DFT results

NiCo$_{5}$S$_{8}$ in F$\bar{4}$3m, (110) facet, outermost layer a half layer of S, subsurface a half layer of Co, a half layer of S and NiCo$_{3}$S$_{4}$ | r2SCAN meta-GGA | surface energy 1.1 J/m2
fcc Rh, (100) facet, outermost layer Rh, subsurface Rh | r2SCAN meta-GGA | surface energy 2.7 J/m2
Ag2Te4O11 in P-1, (100) surface, ending in O (out of AgTeO4) over half a plane of Ag2Te2, O, O, AgTeO3 (out of AgTeO4) and 3 O | r2SCAN meta-GGA | surface energy 0.8 J/m2
C$_{8}$H$_{7}$CoN$_{3}$O$_{2}$S$_{2}$ in P$\bar{1}$, (010) facet, outermost layer H (out of HN), subsurface H, S, a half layer of C, H (out of CH$_{2}$), CHO (out of C$_{3}$HO), 2 C (out of C$_{3}$HO), N, CH (out of CH$_{2}$), a half layer of C, H, N (out of HN) and CS | r2SCAN+rVV10 | surface energy 0.2 J/m2
Ba$_{2}$La$_{2}$ZnW$_{2}$O$_{12}$ in R$\bar{3}$, (01$\bar{1}$2) facet, outermost layer O, subsurface La | r2SCAN meta-GGA | surface energy 0.9 J/m2
CoNi$_{2}$ in Immm, (011) facet, outermost layer Ni, subsurface Co | r2SCAN meta-GGA | surface energy 2.7 J/m2
SrAgP in P6$_{3}$/mmc, (10$\bar{1}$1) facet, outermost layer a half layer of Sr, subsurface Ag | r2SCAN meta-GGA | surface energy 0.8 J/m2
BaZnAsF in P4/nmm, (101) surface, ending in Ba over ZnF | r2SCAN meta-GGA | surface energy 0.6 J/m2